Calculated properties

Crystal	Case	Functional	Remark	²⁷Al isotropic hyperfine coupling constant [MHz]	²⁷Al anisotropic hyperfine constant b (A∥ = a + 2b) [MHz]
aluminum nitride (AlN)	sulfur–vacancy defect pair (S_{N}–V_{Al}), charge 0, spin 1, about Cs symmetry, nucleus: Al with 4 N at 1.88 to 1.89 Å, 1.88 Å from the atom with the most spin, mean of 2 alike	r2SCAN on HSE06 geometries	the isotropic part lacks core polarization	-15.2	0.40